According to LDA, W$_2$ZrS$_6$ (tungsten zirconium sulfide) (P3m1) (biaxially strained by -1.5% in the (0001) plane) has a calculated band gap of 0.00 eV.